First-principles data

r2SCAN run on NaV₂AsO₈ in C2/m finished: splitting of the top two valence bands = 0.33 eV
r2SCAN run on intermetallic La₂AgAl in P4/mmm finished: bulk modulus B_0 = 52 GPa
r2SCAN run on Sr3Fe2O7 in I4/mmm finished: average spin moment per Fe atom including induced moments = 3.95 μ_B
r2SCAN+rVV10 run on RbAgAl2Br8 in P-3 finished: in-plane (ab) electron effective mass = 0.37 m0, electron effective mass along c = 0.36 m0
r2SCAN run on AgSb(SO₄)₂ in R3̄ finished: formation energy per atom = -1.22 eV/atom
r2SCAN run on Nb₄W₂Ge₃C₃ in C2/c finished: worst-axis resistivity scaling figure of merit ρ_0 × λ = 18.4 ×10⁻¹⁶ Ω m²
r2SCAN run on intermetallic Sr₂Ga₃Sn in Fmmm finished: elastic constant C11 = 128 GPa, elastic constant C12 = 9.7 GPa, elastic constant C13 = 30.9 GPa, elastic constant C22 = 78.4 GPa, elastic constant C23 = 10.4 GPa, elastic constant C33 = 128 GPa
r2SCAN+rVV10 run on C₉H₈N₃O₅SV in P2₁/m finished: electron DOS effective mass = 4.4 m0, effective density of states in the conduction band at 300 K = 2.3e+20 cm^-3, ΔE to next CB = 0.34 eV, hole eff. mass = 3.6 m0, valence band DOS mass = 3.7 m0, N_v at 300 K = 1.8e+20 cm^-3
r2SCAN+U run on sodium molybdenum fluoride (Na₂MoF₅) in C2/c finished: molybdenum site moment = 1.72 μ_B
r2SCAN run on titanium tungsten carbide (Ti₅WC₅) in C2/m (remark: metallic, and in good metals electrons carry most of the heat) finished: bulk/shear modulus ratio = 1.44, longitudinal wave velocity = 8.49 km s⁻¹, transverse sound velocity = 5.10 km s⁻¹, average acoustic velocity = 5.64 km s⁻¹, Debye characteristic temperature = 755 K, theoretical minimum κ_L = 2.1 W/m·K
HSE06 run on NaAgZn2Br6 in C2/c finished: theoretical band gap E_g = 3.49 eV
r2SCAN+rVV10 run on Ce₂At₃Br₃ in P6̄ finished: electron DOS effective mass = 42 m0, effective density of states in the conduction band at 300 K = 6.9e+21 cm^-3, energy offset of the next same-spin conduction band = 0.00 eV, valence band DOS mass = 28 m0, N_v at 300 K = 3.7e+21 cm^-3, VB1–VB2 splitting in the spin channel of the VBM = 0.00 eV
r2SCAN run on LiHgZn2F8 in Cmmm finished: magnetization M = 0.00 μB per atom
r2SCAN+rVV10 run on Pt3Rh2Se10 in P-3m1 finished: mean atoms-in-molecules (AIM) charge on Pt = 0.15 e, mean atoms-in-molecules (AIM) charge on Rh = 0.31 e, mean atoms-in-molecules (AIM) charge on Se = -0.11 e
r2SCAN run on MgTi2Ga2 in P4/mbm finished: ε″ (interband, 3 eV) = 11, ε″ (interband, 5 eV) = 11
r2SCAN run on Pb2CuNpS5 in Cmc21 finished: theoretical band gap E_g = 0.28 eV
r2SCAN+rVV10 run on U2ZrS6 in C2/m finished: nearest-neighbour Zr–S distance = 2.55 Å, nearest-neighbour U–S distance = 2.69 Å
r2SCAN run on La4AgAl3 in P4/mmm finished: volume-normalised absorption cross-section of a small spherical particle in water over 400–700 nm = 16 μm²/μm³, volume-normalised absorption cross-section of a small spherical particle in water over 700–1350 nm = 3.7 μm²/μm³
HSE06 run on lithium manganese oxide (Li₂MnO₂) in P3̄m1 finished: theoretical band gap E_g = 4.32 eV
r2SCAN run on intermetallic Rh₂Ir in Immm finished: plasma frequency ω_p = 8.41 eV, √⟨v_F²⟩ = 5.94 ×10⁵ m/s, product of electrical resistivity ρ and carrier mean free path λ = 4.41 ×10⁻¹⁶ Ω m², min. plasma freq. = 7.98 eV, largest principal plasma frequency = 8.90 eV, ρλ product along the best axis = 3.94 ×10⁻¹⁶ Ω m²
r2SCAN run on intermetallic BaYPd₂In₄ in Amm2 finished: mean atoms-in-molecules (AIM) charge on Ba = 1.14 e, mean atoms-in-molecules (AIM) charge on Y = 1.65 e, mean atoms-in-molecules (AIM) charge on Pd = -1.11 e, mean atoms-in-molecules (AIM) charge on In = -0.14 e
r2SCAN run on erbium nickel gallium sulfide (Er₃NiGaS₇) in P6₃ finished: average spin moment per Ni atom including induced moments = 1.91 μ_B
r2SCAN run on Pt4Si in I4/m finished: ρ_calc = 18.1 g/cc
r2SCAN run on intermetallic Co₃Pt₁₃ in Amm2 finished: absolute value of the spin moment μ_S at the Co site (SOC included) = 2.31 μ_B, net μ_spin (SOC) = 10.60 μB per formula unit
r2SCAN run on intermetallic Zr₃Co₂Rh in P4/mmm finished: wavelength of the reflectance dip = 490 nm, reflectivity at the dip = 44 %
r2SCAN run on intermetallic HfTiRh₂ in P4/mmm finished: CIE L* = 78, CIE a* = 0.00, CIE 1976 b* coordinate = 7, C* value in CIELAB color space = 7
HSE06 run on rubidium cerium indium bromide (RbCeIn₂Br₆) in R3 finished: theoretical direct gap E_g^dir = 3.85 eV
r2SCAN run on BaCe(PO₄)₂ in C2 finished: nearest-neighbour P–O distance = 1.51 Å, nearest-neighbour Ce–O distance = 2.28 Å, nearest-neighbour Ba–O distance = 2.73 Å
r2SCAN run on EuNpO₄(OH)·H₂O in P1̄ finished: nearest-neighbour O–H distance = 0.97 Å, nearest-neighbour Np–O distance = 1.89 Å, nearest-neighbour Eu–O distance = 2.36 Å
r2SCAN+SOC run on C3HClS3 in P21/c finished: valence-band spin-splitting energy = 0.00 meV, spin-splitting parameter α of the valence band = 0.00 eV Å, magnitude of the conduction-band spin splitting = 0.00 meV, k-linear conduction-band spin-splitting coefficient = 0.00 eV Å
r2SCAN run on magnesium manganese sulfide (Mg₄MnS₅) in C2/m finished: E_above_hull = 15 meV/atom, cohesive energy E_c = 4.03 eV/atom, ρ_calc = 2.95 g/cc
r2SCAN run on LiUTiSe4 in Imma finished: uranium site moment = 2.11 μ_B, titanium site moment = 0.79 μ_B